PbZr0.5Ti0.5O3(001) thin-film capacitor (polar tetragonal P4mm phase) with Co-terminated CoAl(001) electrodes at zero bias (short circuit), 17 cation planes thick, ending in (Zr,Ti)O2, ordered alloy, CsCl-type CoAl strained to fit the film, abrupt single-domain model | r2SCAN+rVV10 (remark: not checked against measurements; a band edge is near the Fermi level in r2SCAN+rVV10, so carriers may spill into the film) | out-of-plane polarization at the film center normalized to the bulk value: 90 %
polar o-phase (Pca21) Hf0.5Zr0.5O2 (111) layer between two grounded Ir (111) contacts, 6 cation planes thick, ordered alloy, fcc Ir strained to fit the film, abrupt single-domain model, polarization counted from cubic fluorite, with 1/2 O added and 1/2 H added for each outermost cation at its top interface, polarized away from the top interface | r2SCAN+rVV10 (remark: not checked against measurements) | out-of-plane polarization at the film center normalized to the bulk value: 90 %
tetragonal P4mm PbTiO3(001) ferroelectric capacitor with Fe(001) electrodes under short-circuit boundary conditions, 17 cation-containing layers, PbO facing the electrodes, body-centred cubic Fe strained into registry with the film, atomically abrupt, monodomain | r2SCAN+rVV10 (remark: not checked against measurements; carriers spilled into the film in r2SCAN+rVV10, so barriers and fields reflect a pinned band edge, not the interface) | out-of-plane polarization at the film center normalized to the bulk value: 90 %
TaN/o-Hf0.5Zr0.5O2/TaN stack in short circuit ((001)-oriented Pca2_1 film, Ta-terminated (111) electrodes), 8 cation planes thick, ordered alloy, rock-salt TaN strained to fit the film, abrupt single-domain model, polarization counted from cubic fluorite, with 1/2 O added and 1/2 H added for each outermost cation at its top interface, polarized toward the top interface | r2SCAN+rVV10 (remark: not checked against measurements; an electrode reconstructed) | out-of-plane polarization at the film center normalized to the bulk value: 104 %
wurtzite-phase Al0.67Sc0.33N(0001) layer between two molybdenum (110) contacts held at the same potential, 8 cation planes thick, ordered alloy with zigzag chains of the rarer cation, bcc Mo strained to fit the film, single domain, with 1/3 O added for each outermost cation at its top interface, polarized toward the top interface | r2SCAN+rVV10 (remark: not checked against measurements; an interface reacted) | out-of-plane polarization at the film center normalized to the bulk value: 101 %
PbZr0.5Ti0.5O3(001) thin-film capacitor (polar tetragonal P4mm phase) with Ir-terminated IrAl(001) electrodes at zero bias (short circuit), 16 cation planes thick, ending in (Zr,Ti)O2 below and PbO above, ordered alloy, CsCl-type IrAl strained to fit the film, abrupt single-domain model, polarized away from the top interface | r2SCAN+rVV10 (remark: not checked against measurements; the electrode is strained by up to 5.7%; carriers spilled into the film in r2SCAN+rVV10, so barriers and fields reflect a pinned band edge, not the interface) | out-of-plane polarization at the film center normalized to the bulk value: 85 %
wurtzite-phase Al0.67Sc0.33N(0001) layer between two tungsten (110) contacts held at the same potential, 8 cation planes thick, ordered alloy with zigzag chains of the rarer cation, bcc W strained to fit the film, abrupt single-domain model, with 1 N added for each outermost cation at its top interface, polarized away from the top interface | r2SCAN+rVV10 (remark: not checked against measurements; an electrode reconstructed) | out-of-plane polarization at the film center normalized to the bulk value: 93 %
tetragonal P4mm PbZr0.5Ti0.5O3(001) ferroelectric capacitor with Ni(001) electrodes under short-circuit boundary conditions, 16 cation planes thick, ending in (Zr,Ti)O2 below and PbO above, ordered alloy, fcc Ni strained to fit the film, single domain, polarized away from the top interface | r2SCAN+rVV10 (remark: not checked against measurements; an interface reacted; carriers spilled into the film in r2SCAN+rVV10, so barriers and fields reflect a pinned band edge, not the interface) | out-of-plane polarization at the film center normalized to the bulk value: 88 %